Computed values

MnBi$_{12}$O$_{20}$ [C2] was studied in r²SCAN+U, where its elastic constant (C46) equals -2.5 GPa.